DFT results

| compound | symmetry | theory | calculated band gap [eV] |
|---|---|---|---|
| monoclinic MoPtTe₄ | P2/m | DFT (r2SCAN) | 0.00 |
| monoclinic HgPb₃S₃Se | Pm | DFT (PBEsol) | 0.22 |